Calculated properties

Ru2Si in Pnma (stoichiometric crystal) was studied in PBEsol + transition-state theory with r²SCAN vibrations (remark: the same calculation in r2SCAN missed its lab check on diffusion in compounds; a lower path may exist), where its activation energy for net-transport (not tracer) diffusion of Ru along the a axis at 300 °C equals 3.61 eV, its log10 of the mass-transport (non-tracer) diffusion coefficient of Ru along the a axis in cm²/s at 100 °C equals -49.7, its log10 of the mass-transport (non-tracer) diffusion coefficient of Ru along the a axis in cm²/s at 300 °C equals -32.7 and its log10 of the mass-transport (non-tracer) diffusion coefficient of Ru along the a axis in cm²/s at 400 °C equals -27.9.

A Zn atom (bonded to 4 O; 3.87 Å from the defect) at interstitial H (charge -1; as a hydroxyl; nearest metals Ga at 2.4 Å, Zn at 2.4 Å, Zn at 2.7 Å, Zn at 3.1 Å and Zn at 3.2 Å) in a-Ga-Zn-O (cation ratio Ga:Zn = 1:1) was studied in r2SCAN (remark: such values missed their lab check; a learned potential made the glass; metals trap two of the electrons, and in HSE06 such forms are almost never as stable as charge +1; includes a lasting rearrangement of the glass; the sign means little, as η is near 1), where its C_Q(⁶⁷Zn) equals 11.2 MHz and its quadrupole asymmetry parameter η equals 0.99.

Within optB88-vdW//rev-vdW-DF2, the reaction SiHI* → SiH* + I* on Si-terminated ZrSi2(021) (axes c < a < b) (remark: not checked against measurements) is found to have a reaction energy E$_{rxn}$, non-interacting separate adsorbates of -0.89 eV.

Within BEEF-vdW on rescaled rev-vdW-DF2 geometries, Sn substituting for one Ni atom at a depth of 4.2 Å in Al/Ni-terminated NiAl(110) (remark: the same calculation in rev-vdW-DF2 missed its lab check on pure metals) is found to have a substitution energy (Sn taken from solid α-Sn, Ni returned to ferromagnetic solid Ni) of 3.67 eV.